β-gallium(III) oxide, defect pair of a Zn atom occupying a Ga lattice site and a Zn atom occupying a Ga lattice site, charge -1, spin 1/2, on the Ga site with 4 O at a mean 1.84 Å and the Ga site with 4 O at a mean 1.84 Å, about Cs symmetry; DD-PBE0 on HSE06 geometries; total gallium spin population: -0.01 electrons; total oxygen spin population: 1.00 electrons; total zinc spin population: 0.01 electrons
wurtzite GaN (P63mc), In on Ga's site next to a vacancy of N, charge +2, spin 1/2, about Cs symmetry; r2SCAN on HSE06 geometries; total gallium spin population: 0.34 electrons; total indium spin population: 0.23 electrons; total nitrogen spin population: 0.42 electrons